Computed values

HSE06 ΔSCF on r2SCAN+rVV10 geometries run on clean monoclinic HfO2(-111) surface, C atom (bonded to N and 3 C; one of 2 alike) of intact adsorbed SiH2(NHtBu)2, 0.76 nm⁻² coverage (remark: not checked against measurements; at best metastable, as a reacted form is lower) finished: core-level C 1s binding-energy shift (relative to C bonded to N and 3 C in gaseous SiH2(NHtBu)2) = -0.18 eV
PBEsol at r2SCAN's lattice run on GaN, S(N)–Mn(Ga) complex, charge 0, Cs symmetry, local vibrational mode: the 2nd highest of 3, in a phonon gap (remark: its lab check passed, but had no case like this) finished: harmonic wavenumber = 395 cm-1
DFT (PBEsol) run on SiO2(101) (α-cristobalite, 4.9 single silanols/nm²), band of the bend of OH bonded to Si (mixed with the Si-O stretch of OH bonded to Si; motion of the slab's own bonds; the lower in wavenumber of 2 such; one mode per cell) at the reacting site before the step O-SiMe3* + BCl3 → O-BCl2* + SiMe3Cl (earlier: SiMe3(NMe2) binds at O-H and loses NMe2 as HNMe2), A_cell = 1.6 nm² (remark: such values missed their lab check in r2SCAN+rVV10) finished: harmonic wavenumber = 873 cm-1
ωB97M-V//ωB97X-D3(BJ) run on reactant complex (RC) for the ligand-exchange reaction GaHF2 + AlH3 → GaH2F + AlH2F in the gas phase, singlet state (remark: not checked against measurements) finished: enthalpy at 298 K relative to the separated reactants = -77.6 kJ/mol
HSE06 on r2SCAN geometries run on GaP (F-43m, No. 216), substitutional Si on the P site at the Ga core of the Lomer edge dislocation, Burgers vector 1/2⟨110⟩, line along ⟨110⟩, glide plane (001), core structure: 5/7 ring, one defect per 15.4 Å of line (remark: not checked against measurements; the crystal between the cell's cores is strongly sheared) finished: most stable charge state (at the core, Fermi level at mid-gap) = -1 e, most stable charge state (in the bulk, Fermi level at mid-gap) = -1 e, transition level above the bulk valence band (0/-1, in the bulk) = 0.14 eV
HSE06 hybrid DFT run on baddeleyite (ZrO2), Ti(Zr)–Si(Zr) complex, charge -1, spin 1/2, about C1 symmetry, nucleus: Zr with 7 O at 2.06 to 2.29 Å, 3.34 Å from the atom with the most spin (remark: hardly checked against measurements for such a metal; the isotropic part lacks core polarization) finished: axial ⁹¹Zr hyperfine coupling b (A∥ = a + 2b) = 0.35 MHz
ωB97M-V/SMD//B3LYP-D4 run on attack by H2O2, with retention of its O–O bond, that ruptures the Hf–O bond of a Hf(OH)2F-OHf(OH)3 cluster representing HfO2 in aqueous medium, 3 addl. explicit H2O, 1 M etchant, alt. path (not lowest found), ligand association at the metal first (remark: this method missed its lab check; the metal has fewer neighbors than in many solids, so may react far more easily than its film; the metal may hold too few waters; ωB97M-V's barriers on metals are below measured ones; forms with a further bridge, which can be much lower, were left out) finished: Gibbs energy barrier at 25 °C (largest rise from the reactants or any minimum reached first) = 72.7 kJ/mol
transition-state theory with Eckart tunneling on ωB97M-V//ωB97X-D3(BJ) run on gas-phase protolysis SiH2(N(CH3)2)(OCH3) + CH3OH → SiH(N(CH3)2)(OCH3)2 + H2 (remark: this method missed its lab check on rates) finished: log10 of the rate constant in cm³ molecule⁻¹ s⁻¹ (100 °C, high-pressure limit) = -29.1, log10 of the rate constant in cm³ molecule⁻¹ s⁻¹ (200 °C, high-pressure limit) = -26.2, log10 of the rate constant in cm³ molecule⁻¹ s⁻¹ (300 °C, high-pressure limit) = -24.2, log10 of the rate constant in cm³ molecule⁻¹ s⁻¹ (400 °C, high-pressure limit) = -22.8